First-principles data

In5Sb [P-62m]; r2SCAN meta-GGA; lightness (L*) 95; CIELAB a* (+ red, − green) -1; b* value 0.00; chroma in the CIE L*a*b* colour space 1
Sc6IrGa2 [Immm, #71]; r2SCAN meta-GGA; average QTAIM charge of Sc 1.18 e; average QTAIM charge of Ir -3.47 e; average QTAIM charge of Ga -1.79 e
Hf4RhN2 [Cmcm]; r2SCAN meta-GGA; lightness (L*) 75; CIELAB a* (+ red, − green) 3; b* value 9; chroma in the CIE L*a*b* colour space 10
BaSr2Pd [Cmcm, #63]; r2SCAN+rVV10; shortest Ba–Pd distance 3.14 Å; shortest Sr–Pd distance 3.22 Å
Ca4MgIn3 [R-3m]; r2SCAN meta-GGA; bulk resistivity times mean free path along the axis where the product is largest 18.9 ×10⁻¹⁶ Ω m²
Mo2MnB2 [Immm, #71]; r2SCAN meta-GGA; volume-normalised absorption cross-section of a small spherical particle in water over 400–700 nm 12 μm²/μm³; volume-normalised absorption cross-section of a small spherical particle in water over 700–1350 nm 4.1 μm²/μm³
HoYN2 [R-3m, #166]; r2SCAN shifted to the HSE06 gap (remark: 4f levels left out); calculated absorption onset relative to the band gap 0.46 eV; lowest photon energy with direct absorption coefficient α_dir ≥ 10 μm⁻¹ 1.56 eV; direct absorption coefficient at 589 nm 19 per μm; ideal solar cell efficiency η (thickness L = 0.5 μm, direct absorption) 19.4 %
Sc6Co2Ge [Immm]; r2SCAN meta-GGA; average Bader volume of Sc 14.0 Å³; average Bader volume of Co 25.3 Å³; average Bader volume of Ge 34.8 Å³